amorphous In-Ga-O with In:Ga = 1:2, Ga atom (bonded to 5 O; 3.65 Å from the defect) at an O vacancy (charge +2; the missing O was bonded to 2 Ga; nearest metals Ga at 1.9 Å, Ga at 2.7 Å, Ga at 2.8 Å, In at 2.8 Å and Ga at 3.1 Å)
functional: HSE06 on r²SCAN geometries
remark: such values missed their lab check; a learned potential made the glass
nuclear quadrupole coupling constant C_Q of ⁷¹Ga: 21.1 MHz

amorphous Ga-Zn-O with Ga:Zn = 1:2, Ga atom (bonded to 4 O; 2.62 Å from the defect) at interstitial H (charge +1; as a hydroxyl; nearest metals Zn at 2.4 Å, Zn at 2.4 Å, Zn at 2.4 Å, Ga at 2.6 Å and Zn at 2.8 Å)
functional: r2SCAN
remark: such values missed their lab check; a learned potential made the glass; includes a lasting rearrangement of the glass
nuclear quadrupole coupling constant C_Q of ⁷¹Ga: 9.7 MHz
asymmetry η_Q of the quadrupole coupling tensor: 0.47

amorphous Ga-Zn oxide (Ga:Zn = 5:1), Ga atom (bonded to 5 O; 2.52 Å from the defect) at interstitial H (charge -1; as H on metal; nearest metals Ga at 1.6 Å, Ga at 2.1 Å, Ga at 2.5 Å, Ga at 3.0 Å and Ga at 3.7 Å)
functional: r2SCAN
remark: such values missed their lab check; a learned potential made the glass; usually not the lowest form at this charge; includes a lasting rearrangement of the glass
nuclear quadrupole coupling constant C_Q of ⁷¹Ga: -12.3 MHz
asymmetry η_Q of the quadrupole coupling tensor: 0.40

amorphous In-Ga-Zn-O (In:Ga:Zn = 1:3:2), Ga atom (bonded to 4 O; 2.66 Å from the defect) at interstitial H (charge -1; as H on metal; nearest metals Ga at 1.6 Å, Zn at 2.3 Å, Zn at 2.4 Å, Ga at 2.7 Å and Zn at 3.1 Å)
functional: LAK on r²SCAN geometries
remark: such values missed their lab check; a learned potential made the glass; usually not the lowest form at this charge
nuclear quadrupole coupling constant C_Q of ⁷¹Ga: 17.8 MHz

amorphous In-Ga oxide (In:Ga = 1:5), Ga atom (bonded to 4 O; to 5 O without the defect; 2.13 Å from the defect) at an O vacancy (charge 0; the missing O was bonded to 3 Ga; nearest metals Ga at 1.5 Å, Ga at 2.0 Å, Ga at 2.1 Å, In at 3.5 Å and Ga at 3.7 Å)
functional: LAK on r²SCAN geometries
remark: such values missed their lab check; a learned potential made the glass; the sign means little, as η is near 1
nuclear quadrupole coupling constant C_Q of ⁷¹Ga: -20.0 MHz

amorphous In-Ga-Zn-O (In:Ga:Zn = 2:3:1), Ga atom (bonded to 5 O at 1.84 to 2.06 Å), quenched structure 6, no defects
functional: LAK on r²SCAN geometries
remark: such values missed their lab check; a learned potential made the glass
nuclear quadrupole coupling constant C_Q of ⁷¹Ga: -17.8 MHz

amorphous In-Ga oxide (In:Ga = 2:1), Ga atom (with a share of the trapped electrons; neighbours O at 1.85, 1.87 and 1.92 Å; nearest metal In at 2.68 Å; 1.71 Å from the defect) at an O vacancy (charge 0; the missing O was bonded to 2 In and 2 Ga; nearest metals In at 1.7 Å, Ga at 1.7 Å, In at 2.1 Å, Ga at 2.9 Å and Ga at 3.6 Å)
functional: r2SCAN
remark: such values missed their lab check; a learned potential made the glass; includes a lasting rearrangement of the glass; the sign means little, as η is near 1
nuclear quadrupole coupling constant C_Q of ⁷¹Ga: 13.5 MHz
asymmetry η_Q of the quadrupole coupling tensor: 0.87

amorphous Ga-Zn-O with Ga:Zn = 2:1, Ga atom (bonded to 4 O; 4.00 Å from the defect) at an O vacancy holding one H (charge +1; as H on metal; the missing O was bonded to 2 Ga and 2 Zn; nearest metals Ga at 2.2 Å, Zn at 2.4 Å, Ga at 2.4 Å, Zn at 2.6 Å and Ga at 3.5 Å)
functional: HSE06 on r²SCAN geometries
remark: such values missed their lab check; a learned potential made the glass
nuclear quadrupole coupling constant C_Q of ⁷¹Ga: -15.8 MHz

glassy InGaZnO₄, Ga atom (with a share of the trapped electrons; neighbours O at 1.89 and 1.95 Å; H at 1.62 Å; nearest metal In at 2.61 Å; 1.59 Å from the defect) at an O vacancy with one H 2.6 Å away (charge -1; as H on metal; the missing O was bonded to 1 In, 1 Ga and 1 Zn; the metals nearest to the vacant site are In at 1.5 Å, Ga at 1.6 Å, Ga at 2.6 Å, Ga at 3.5 Å and Ga at 3.6 Å)
functional: HSE06 on r²SCAN geometries
remark: such values missed their lab check; a learned potential made the glass; the structure isn't a minimum in HSE06; metals trap two of the electrons, and in HSE06 such forms are almost never as stable as charge +1
nuclear quadrupole coupling constant C_Q of ⁷¹Ga: -23.8 MHz
asymmetry η_Q of the quadrupole coupling tensor: 0.81

amorphous In-Ga-Zn-O (In:Ga:Zn = 1:4:1), Ga atom (bonded to 6 O; 3.79 Å from the defect) at an O vacancy (charge +2; the missing O was bonded to 3 In and 1 Ga; nearest metals In at 2.4 Å, In at 2.5 Å, In at 2.5 Å, Ga at 2.5 Å and Ga at 3.2 Å)
functional: r2SCAN
remark: such values missed their lab check; a learned potential made the glass; includes a lasting rearrangement of the glass
nuclear quadrupole coupling constant C_Q of ⁷¹Ga: -6.5 MHz
asymmetry η_Q of the quadrupole coupling tensor: 0.57

amorphous In-Ga-O with In:Ga = 1:1, Ga atom (bonded to 6 O at 1.90 to 2.17 Å), quenched structure 5, no defects
functional: r²SCAN with semicore states
remark: such values missed their lab check; a learned potential made the glass
nuclear quadrupole coupling constant C_Q of ⁷¹Ga: 11.8 MHz

amorphous In-Ga-Zn oxide (In:Ga:Zn = 1:3:6), Ga atom (bonded to 4 O at 1.78 to 1.95 Å), defect-free, quenched sample 6
functional: LAK on r²SCAN geometries
remark: such values missed their lab check; a learned potential made the glass
nuclear quadrupole coupling constant C_Q of ⁷¹Ga: -29.8 MHz

amorphous In-Ga-Zn oxide (In:Ga:Zn = 1:2:1), Ga atom (bonded to 4 O; 3.34 Å from the defect) at interstitial H (charge -1; as H on metal; nearest metals Ga at 1.6 Å, Zn at 2.1 Å, In at 2.8 Å, Zn at 3.0 Å and Zn at 3.2 Å)
functional: HSE06 on r²SCAN geometries
remark: such values missed their lab check; a learned potential made the glass; usually not the lowest form at this charge
nuclear quadrupole coupling constant C_Q of ⁷¹Ga: 11.2 MHz

amorphous Ga-Zn-O with Ga:Zn = 1:1, Ga atom (bonded to 5 O; 3.70 Å from the defect) at interstitial H (charge +1; as a hydroxyl; nearest metals Zn at 2.3 Å, Zn at 2.4 Å, Zn at 2.4 Å, Zn at 2.6 Å and Ga at 3.6 Å)
functional: HSE06 on r²SCAN geometries
remark: such values missed their lab check; a learned potential made the glass
nuclear quadrupole coupling constant C_Q of ⁷¹Ga: 12.7 MHz

amorphous In-Ga-Zn-O (In:Ga:Zn = 3:2:1), Ga atom (bonded to 4 O; 3.97 Å from the defect) at an O vacancy (charge +2; the missing O was bonded to 3 In and 1 Zn; nearest metals In at 2.3 Å, In at 2.3 Å, Zn at 2.5 Å, In at 2.5 Å and Ga at 3.4 Å)
functional: HSE06 on r²SCAN geometries
remark: such values missed their lab check; a learned potential made the glass; includes a lasting rearrangement of the glass
nuclear quadrupole coupling constant C_Q of ⁷¹Ga: 18.5 MHz

amorphous In-Ga-Zn-O (In:Ga:Zn = 3:1:1), Ga atom (bonded to 4 O at 1.82 to 1.86 Å), quenched structure 6, no defects
functional: r²SCAN with semicore states
remark: such values missed their lab check; a learned potential made the glass
nuclear quadrupole coupling constant C_Q of ⁷¹Ga: 19.4 MHz

amorphous In-Ga-Zn-O (In:Ga:Zn = 2:1:3), Ga atom (bonded to 4 O; 3.43 Å from the defect) at interstitial H (charge -1; as H on metal; nearest metals Ga at 1.6 Å, Zn at 1.9 Å, Zn at 3.1 Å, In at 3.2 Å and In at 3.3 Å)
functional: HSE06 on r²SCAN geometries
remark: such values missed their lab check; a learned potential made the glass; usually not the lowest form at this charge; includes a lasting rearrangement of the glass
nuclear quadrupole coupling constant C_Q of ⁷¹Ga: 8.2 MHz

amorphous In-Ga-Zn-O (In:Ga:Zn = 2:1:2), Ga atom (bonded to 4 O; to 5 O without the defect; 3.29 Å from the defect) at interstitial H (charge -1; as a hydroxyl; nearest metals Zn at 2.3 Å, Zn at 2.4 Å, In at 2.4 Å, Zn at 2.5 Å and Ga at 3.3 Å)
functional: LAK on r²SCAN geometries
remark: such values missed their lab check; a learned potential made the glass; it may ionize in a larger cell; metals trap two of the electrons, and in HSE06 such forms are almost never as stable as charge +1
nuclear quadrupole coupling constant C_Q of ⁷¹Ga: 12.1 MHz

amorphous In-Ga-Zn oxide (In:Ga:Zn = 3:1:2), Ga atom (bonded to 4 O; 3.94 Å from the defect) at an O vacancy holding one H (charge -1; as H on metal; the missing O was bonded to 3 In; nearest metals In at 1.9 Å, In at 2.2 Å, In at 2.2 Å, Zn at 3.5 Å and Zn at 3.5 Å)
functional: r2SCAN
remark: such values missed their lab check; a learned potential made the glass; it may ionize in a larger cell; metals trap two of the electrons, and in HSE06 such forms are almost never as stable as charge +1; includes a lasting rearrangement of the glass
nuclear quadrupole coupling constant C_Q of ⁷¹Ga: 8.5 MHz
asymmetry η_Q of the quadrupole coupling tensor: 0.63

amorphous In-Ga-Zn oxide (In:Ga:Zn = 2:1:1), Ga atom (bonded to 4 O; 3.70 Å from the defect) at interstitial H (charge -1; as H on metal; nearest metals In at 1.8 Å, In at 2.7 Å, Zn at 2.8 Å, Zn at 2.9 Å and Zn at 3.5 Å)
functional: r2SCAN
remark: such values missed their lab check; a learned potential made the glass; usually not the lowest form at this charge; the sign means little, as η is near 1
nuclear quadrupole coupling constant C_Q of ⁷¹Ga: -10.3 MHz
asymmetry η_Q of the quadrupole coupling tensor: 0.90

amorphous Ga-Zn oxide (Ga:Zn = 1:5), Ga atom (bonded to 5 O; 3.97 Å from the defect) at interstitial H (charge +1; as a hydroxyl; nearest metals Zn at 2.4 Å, Ga at 2.5 Å, Zn at 2.6 Å, Zn at 2.6 Å and Zn at 2.8 Å)
functional: HSE06 on r²SCAN geometries
remark: such values missed their lab check; a learned potential made the glass; includes a lasting rearrangement of the glass; the sign means little, as η is near 1
nuclear quadrupole coupling constant C_Q of ⁷¹Ga: -8.1 MHz

glassy Ga₂O₃, Ga atom (bonded to 4 O; 3.24 Å from the defect) at an O vacancy holding one H (charge +1; as H on metal; the missing O was bonded to 3 Ga; nearest metals Ga at 1.9 Å, Ga at 2.2 Å, Ga at 2.2 Å, Ga at 3.2 Å and Ga at 3.4 Å)
functional: HSE06 on r²SCAN geometries
remark: such values missed their lab check; a learned potential made the glass; the sign means little, as η is near 1
nuclear quadrupole coupling constant C_Q of ⁷¹Ga: 3.9 MHz